{"compound": "LaAlSe2", "space_group": "#4", "method": "PET-MAD-S 1.6 (machine-learned potential)", "volume [Å³/atom]": 25.4}